Computed values

At the WC level, YZn2GaAl [Imm2] shows a density of states within about 0.2 eV of the Fermi energy of 0.200 states/eV per atom. At the vdW-DF2 level, Sr₂Cu₂InSi [P4mm] shows a density of states within about 0.2 eV of the Fermi energy of 0.587 states/eV per atom. According to PBEsol+SOC, HfSe [P6̄m2] has a density of states within about 0.2 eV of the Fermi energy of 0.087 states/eV per atom. At the rSCAN level, PdRh2Ga3 [P4/mmm] shows a density of states within about 0.2 eV of the Fermi energy of 0.355 states/eV per atom. According to PBEsol, ScInBiO₂ [I4mm] (+2.4% (001) biaxial strain) has a density of states within about 0.2 eV of the Fermi energy of 0.234 states/eV per atom, a total energy per atom referenced to zero strain of 11.40 meV per atom and an average in-plane stress (tensile positive) of 4.067 GPa. According to optB88-vdW, Al2Y [I4/mmm] (on the lattice of Mg2Y) has a density of states within about 0.2 eV of the Fermi energy of 0.923 states/eV per atom and a mean Fermi speed of 4.898 10⁵ m/s. At the r2SCAN level, Mg6CuAg [I4/mmm] shows a density of states within about 0.2 eV of the Fermi energy of 0.301 states/eV per atom. At the r2SCAN+SOC level, Heusler Co₂MnSb shows a density of states within about 0.2 eV of the Fermi energy of 0.193 states/eV per atom, a maximum site-projected spin moment of 3.638 Bohr magnetons and a magnitude of the largest atomic orbital magnetic moment of 0.038 Bohr magnetons. According to WC, LaYGa₂Zn₂ [P3̄m1] has a density of states within about 0.2 eV of the Fermi energy of 0.548 states/eV per atom. At the TM level, VFe₄ [I4/mmm] (remark: doubtful) shows a density of states within about 0.2 eV of the Fermi energy of 0.548 states/eV per atom, a DOS spin polarization near EF of 18.98 % and a maximum site-projected spin moment of 2.477 Bohr magnetons. At the rVV10 level, tantalum disulfide [R3̄m] (-2.4% (0001) biaxial strain, out-of-plane dimension fixed) shows a density of states within about 0.2 eV of the Fermi energy of 0.476 states/eV per atom, a mean Fermi speed of 5.420 10⁵ m/s, a total energy per atom referenced to zero strain of 14.34 meV per atom and an average in-plane stress (tensile positive) of -4.979 GPa. According to LAK, half-Heusler MgPtSb (+1% (110) biaxial strain, out-of-plane dimension fixed) has a density of states within about 0.2 eV of the Fermi energy of 0.404 states/eV per atom, a mean Fermi speed of 8.231 10⁵ m/s, a total energy per atom referenced to zero strain of 2.730 meV per atom and an average in-plane stress (tensile positive) of 2.015 GPa. At the r2SCAN level, Mg₂NiCu [Fm3̄m] shows a density of states within about 0.2 eV of the Fermi energy of 0.409 states/eV per atom, a mean Fermi speed of 8.095 10⁵ m/s, a Hill shear modulus of 40.88 GPa, an aggregate Young's modulus Y (VRH) of 106.2 GPa, a second-order elastic constant C11 of 110.6 GPa and a second-order elastic constant C12 of 76.56 GPa. According to PBEsol, β-molybdenum digermanide (uniaxial [100] strain of -3.6%, laterally clamped) has a density of states within about 0.2 eV of the Fermi energy of 0.260 states/eV per atom, a mean Fermi speed of 4.217 10⁵ m/s, a total energy per atom referenced to zero strain of 21.53 meV per atom and a uniaxial normal stress (compression negative) of -13.38 GPa. According to HSE06, Ni6InSb [P-6m2] has a density of states within about 0.2 eV of the Fermi energy of 0.348 states/eV per atom. At the r2SCAN+D3(BJ) level, YAuSTe [R-3m] (on the lattice of LaAuSTe) shows a density of states within about 0.2 eV of the Fermi energy of 0.021 states/eV per atom.